Calculated properties

formula & symmetry & system & functional & ΔE relative to the rutile structure [meV/atom] \\
\hline
rutile SnO2 & P42/mnm & started as Pnnm & rev-vdW-DF2 & 0.000 \\